According to r2SCAN+rVV10, a 5-atom Cu cluster on bare Si(100), with buckled dimers (p(2×2)) (unreacted with the surface) (remark: this method missed its lab check; an atom lies within the surface; rests on an intact structure that is metastable against reacting with the surface) has an energy of the heaped or upright form less the flat-lying form of 0.29 eV.
At the r2SCAN level, Bi substituting for Sn (Bi_Sn) in rutile SnO₂ (P4₂/mnm, tetragonal) (charge state +1) shows a mean Bader charge per atom for 6 O atoms lying 2.1 Å from the defect center of -1.20 e, a mean Bader charge per atom for 2 Sn atoms lying 3.2 Å from the defect center of 2.58 e, a mean Bader charge per atom for 4 O atoms lying 3.6 Å from the defect center of -1.28 e and a mean Bader charge per atom for 3 Sn atoms lying 3.8 Å from the defect center of 2.58 e.